Calculations on ordered TiSi0.5Ge1.5 (Pm, No. 6) with PET-OMat-S (machine-learned potential) yield a volume of 15.9 Å³/atom. Calculations on Al2Zn2Ca (I4/mmm, No. 139) with PET-OMat-S (machine-learned potential) yield a volume of 19.5 Å³/atom.